Calculated properties

Crystal; Symmetry; System; Method; Remark; γ_surf [J m⁻²]
Cd6Te5Se; P31m; (10-10) face, 13.9 Å thick layer; DFT (PBEsol); doubtful: it includes the strain energy of another functional's geometry; 0.2
VMnB2; Amm2; (010) face, 6.0 Å thick layer; DFT (PBEsol); -; 4.2
Ge2SiC3; Cm; (010) face, 6.4 Å thick layer; DFT (PBE); -; 1.0
Nb3CN2; Immm; (001) face, 4.7 Å thick layer; DFT (PBEsol); -; 2.3